First-principles data

α-quartz O2Si in P3_221, complex of a sulfur atom occupying an oxygen lattice site and a zirconium atom occupying a silicon lattice site, charge +3, spin 1/2, about C1 symmetry, nucleus: S with 1 O at 1.58 Å and 1 Si at 2.34 Å, part of the defect and with the most spin | HSE06 hybrid DFT (remark: the isotropic part lacks core polarization) | ³³S HFC tensor principal component (smallest in magnitude) -42.0 MHz | principal component of A(³³S) with the second-largest magnitude -48.4 MHz | ³³S principal hyperfine coupling constant of largest magnitude 197 MHz